According to PET-MAD-S 1.6 (machine-learned potential), Ba₂N₂F (C2/c) (remark: without LO-TO splitting) has a highest zone-center phonon of 1311 cm⁻¹.
At the HSE06+BSE level, Rb₂BeO₂ (I4/mmm) (in the K₂BeO₂ lattice) shows a binding energy of the lowest direct exciton of 0.865 eV and a refractive index at 589 nm with excitons of 1.782.
According to r2SCAN+rVV10, L12 AuNi₃ has a theoretical band gap of 0.0 eV.
At the DFT-r2SCAN level, BeCd₂S₃ (P3̄m1) shows a lowest optical phonon at the zone centre (negative if imaginary) of -243.6 cm⁻¹, a mean electronic relative permittivity of 8.085 and a long-wavelength refractive index (mean over directions) of 2.843.